| formula | case | method | remark | ¹⁷O C_Q [MHz] |
|---|---|---|---|---|
| amorphous form of InGaZnO$_{4}$ | O atom (bonded to 2 In, 1 Ga and 1 Zn; 3.81 Å from the defect) at interstitial H (charge -1; as a hydroxyl; nearest metals Ga at 2.3 Å, Ga at 2.4 Å, Ga at 2.7 Å, Zn at 2.7 Å and Zn at 2.7 Å) | LAK on r2SCAN geometries | such values missed their lab check; a learned potential made the glass; the structure isn't a minimum in HSE06; it may ionize in a larger cell; metals trap two of the electrons, and in HSE06 such forms are almost never as stable as charge +1; includes a lasting rearrangement of the glass | -3.08 |